Compound  Case  Theory  Remark  IR band intensity per simulation cell (electric field along the surface normal) [km/mol]
SiO<sub>2</sub>(101) (α-cristobalite, 4.9 single silanols/nm²)  band of the O-H stretch of OH bonded to Si (2 modes per cell) at the reacting site before the step O-H* + SiMe2(NMe2)2 → O-SiMe2(NMe2)* + HNMe2, slab model with a cell area of 1.6 nm²  DFT (PBEsol)  not checked against measurements  2.9
chlorine-terminated Si(001) 2×1 surface  band of the Si-Cl stretch of Cl bonded to Si (mixed with the Si-Si stretch of Si bonded to three Cl and Si; one mode per cell) at the reacting site after the step SiCl2(g) + Cl* → SiCl3* (at a surface Si atom), slab model with a cell area of 2.4 nm²  rev-vdW-DF2  not checked against measurements; the product may have lower forms  2.9